Calculated properties

AlN, Li replacing Al neighboring B replacing Al, charge -2, atom: Li with 4 N at 2.01 to 2.12 Å, part of the defect by PBEsol ΔSCF on r2SCAN geometries (remark: such values missed their lab check, which had only other elements) -> ΔE_B(Li 1s) relative to Li_Al (q = -2) 0.18 eV
wurtzite GaN (P63mc), F on N's site next to Li on Ga's site, charge 0, atom: Li with 3 N at 1.96 to 1.98 Å and 1 F at 2.23 Å, part of the defect by r2SCAN ΔSCF (remark: such values missed their lab check, which had only other elements) -> ΔE_B(Li 1s) relative to Li_Ga (q = -2) 1.43 eV, initial-state contribution to the Li 1s core-level shift relative to substitutional Li on the Ga site in charge state -2 1.32 eV, final-state contribution to the Li 1s core-level shift relative to Li on the Ga site in charge state -2 0.11 eV